First-principles data

Th4GeAsS2 (P2/m) by r²SCAN+rVV10 → DOS(EF) (with SOC) 0.58 per eV per atom
Ta6Mo (I4/mmm) by r²SCAN → DOS(EF) (with SOC) 1.13 per eV per atom